Formula, System, Theory, Remark, Nuclear quadrupole interaction constant C_Q(¹¹⁵In) [MHz]
underdense amorphous InGaZnO4 of density 4.75 g/cm³, "In atom (bonded to 5 O; 3.57 Å from the defect) at interstitial H (charge -1; as H on metal; nearest metals Ga at 1.7 Å, In at 2.0 Å, In at 2.4 Å, In at 3.2 Å and Ga at 3.4 Å)", LAK on r2SCAN geometries, "such values missed their lab check, which had only other elements; a learned potential made the glass; usually not the lowest form at this charge", 136